Calculated properties

Q: What does PET-OMAD-S+D3(BJ) (machine-learned potential) give for the indium gallium aluminum phosphide InGaAlP<sub>3</sub> (P3m1, No. 156) (-2% biaxial strain parallel to (0001))?
A: The E<sub>strain</sub> is 8.792 meV atom⁻¹ and the mean in-plane normal stress in the tension-positive convention is -3.398 GPa.

Task: estimate the DFT (LDA) result for the lead hafnium titanium oxide Pb<sub>2</sub>HfTiO<sub>6</sub> (P4mm, No. 99) (-1.5% biaxial strain parallel to (001)).
Answer: E<sub>strain</sub> 5.118 meV atom⁻¹ and mean in-plane normal stress in the tension-positive convention -3.953 GPa

Task: estimate the DFT-PBE result for the thallium vanadium niobium oxide Tl<sub>6</sub>VNbO<sub>8</sub> (Amm2, No. 38) (+1.6% biaxial strain parallel to (001)).
Answer: E<sub>strain</sub> 0.779 meV atom⁻¹ and mean in-plane normal stress in the tension-positive convention 0.479 GPa

Task: estimate the PET-OMAD-S (machine-learned potential) result for TaTiRu<sub>2</sub>Rh<sub>2</sub>Co<sub>2</sub> (Pmmm, No. 47) (-1.2% biaxial strain parallel to (001)).
Answer: E<sub>strain</sub> 4.847 meV atom⁻¹ and mean in-plane normal stress in the tension-positive convention -5.031 GPa

Task: estimate the MACE-MPA-0 (machine-learned potential) result for a two-dimensional structure of NiO<sub>8</sub>Cl<sub>2</sub> (under an in-plane biaxial strain of +1%).
Answer: E<sub>strain</sub> 0.594 meV atom⁻¹ and average in-plane stress (tensile positive) 0.512 N/m

Task: estimate the DFT (LDA) result for Ga<sub>4</sub>SeS<sub>3</sub> (P3m1, No. 156) (-0.8% biaxial strain parallel to (0001)).
Answer: E<sub>strain</sub> 1.420 meV atom⁻¹ and mean in-plane normal stress in the tension-positive convention -1.164 GPa

Task: estimate the DFT (LDA) result for the lithium tantalum oxide Li<sub>7</sub>TaO<sub>6</sub> (R3, No. 146) (-1.5% [0001] uniaxial strain).
Answer: E<sub>strain</sub> 1.106 meV atom⁻¹ and uniaxial stress (tension positive) -2.403 GPa

Task: estimate the PET-MAD-S 1.6 (machine-learned potential) result for InGa<sub>3</sub>As<sub>2</sub>Sb<sub>2</sub> (P3m1, No. 156) (+0.8% biaxial strain parallel to (0001)).
Answer: E<sub>strain</sub> 1.200 meV atom⁻¹ and mean in-plane normal stress in the tension-positive convention 0.872 GPa

Q: What does DFT (LDA) give for BaSrTe<sub>2</sub>O<sub>6</sub> (Pm, No. 6) (+3% biaxial strain parallel to (001))?
A: The E<sub>strain</sub> is 9.861 meV atom⁻¹ and the mean in-plane normal stress in the tension-positive convention is 3.162 GPa.

Q: What does SevenNet-0 (machine-learned potential) give for the sodium molybdenum selenide NaMo<sub>3</sub>Se<sub>3</sub> (P6<sub>3</sub>/m, No. 176) (-1% biaxial strain parallel to (11-20))?
A: The E<sub>strain</sub> is 1.357 meV atom⁻¹ and the mean in-plane normal stress in the tension-positive convention is -1.012 GPa.

Task: estimate the PET-OMat-S (machine-learned potential) result for CoAl intermetallic (P2<sub>1</sub>3, No. 198) (+3.6% biaxial strain in (111), no Poisson relaxation).
Answer: E<sub>strain</sub> 31.61 meV atom⁻¹ and mean in-plane normal stress in the tension-positive convention 10.62 GPa

Task: estimate the PET-OMat-S (machine-learned potential) result for Cs2AgSbCl6 double perovskite (Fm-3m) (+1.5% biaxial strain in the (001) plane).
Answer: E<sub>strain</sub> 1.056 meV atom⁻¹ and mean in-plane normal stress in the tension-positive convention 0.357 GPa

Task: estimate the PBE+D3 result for Na3As-type Li<sub>3</sub>P (+1% biaxial strain parallel to (0001)).
Answer: E<sub>strain</sub> 1.151 meV atom⁻¹ and mean in-plane normal stress in the tension-positive convention 1.313 GPa

Q: What does EAM (force field) give for TaWAl10 (P312) (+2.4% uniaxial strain along [11-20], other dimensions held)?
A: The E<sub>strain</sub> is 2.504 meV atom⁻¹ and the uniaxial stress (tension positive) is 1.430 GPa.

Q: What does CHGNet 0.3.0 (machine-learned potential) give for SrLaFeTiO<sub>6</sub> (F-43m, No. 216) (-0.75% [111] uniaxial strain)?
A: The E<sub>strain</sub> is -1.222 meV atom⁻¹ and the uniaxial stress (tension positive) is -1.758 GPa.

Q: What does DFT-PBE give for SnGeTe<sub>2</sub> (P4/mmm, No. 123) (+1% biaxial strain parallel to (100))?
A: The E<sub>strain</sub> is 1.853 meV atom⁻¹ and the mean in-plane normal stress in the tension-positive convention is 0.931 GPa.

Task: estimate the DFT-PBE result for the zinc hafnium tin oxide Zn<sub>2</sub>HfSnO<sub>6</sub> (R3, No. 146) (+1.6% biaxial strain in (10-10), no Poisson relaxation).
Answer: E<sub>strain</sub> 4.663 meV atom⁻¹ and mean in-plane normal stress in the tension-positive convention 4.243 GPa

Task: estimate the PET-OMat-S (machine-learned potential) result for the silver iron oxide AgFeO<sub>2</sub> (R-3m, No. 166) (+1.5% [1-100] uniaxial strain).
Answer: E<sub>strain</sub> 1.843 meV atom⁻¹ and uniaxial stress (tension positive) 3.379 GPa

Task: estimate the rev-vdW-DF2 result for the tin cadmium oxide SnCdO<sub>2</sub> (Cm, No. 8) (-0.5% biaxial strain parallel to (010)).
Answer: E<sub>strain</sub> 0.197 meV atom⁻¹ and mean in-plane normal stress in the tension-positive convention -0.458 GPa

Task: estimate the CHGNet 0.3.0 (machine-learned potential) result for L12 AuCu<sub>3</sub> (+3% [001] uniaxial strain).
Answer: E<sub>strain</sub> 1.910 meV atom⁻¹ and uniaxial stress (tension positive) 1.613 GPa

Task: estimate the GFN1-xTB (tight binding) result for W<sub>4</sub>S<sub>5</sub>Se<sub>3</sub> (P3m1, No. 156) (-3% biaxial strain parallel to (0001)).
Answer: E<sub>strain</sub> 23.85 meV atom⁻¹ and mean in-plane normal stress in the tension-positive convention -7.606 GPa

Task: estimate the MACE-MPA-0 (machine-learned potential) result for the hafnium zirconium nitride HfZr<sub>4</sub>N<sub>5</sub> (I4/m, No. 87) (+1.2% biaxial strain parallel to (100)).
Answer: E<sub>strain</sub> 5.199 meV atom⁻¹ and mean in-plane normal stress in the tension-positive convention 5.635 GPa

Task: estimate the DFT-PBE result for the yttrium bismuth antimonide Y<sub>4</sub>Bi<sub>3</sub>Sb (Pm-3m, No. 221) (+3% [110]/[001] shear strain) (remark: doubtful).
Answer: E<sub>strain</sub> 0.753 meV atom⁻¹

Q: What does PBE0 give for the tin oxide SnO<sub>2</sub> (P3<sub>1</sub>21, No. 152) (+1% biaxial strain in (10-10), no Poisson relaxation) (remark: doubtful: it includes the strain energy of another functional's geometry)?
A: The E<sub>strain</sub> is 1.595 meV atom⁻¹.